Calculations on Nb₂MoTaTi₂C₆ (C2, monoclinic) with r2SCAN+SOC (remark: doubtful: the cell and its end members may not have kept one structure) yield an energy of mixing from TiTaNbC3 and TiMoNbC3 in the Imm2 structure of -3.665 meV/atom.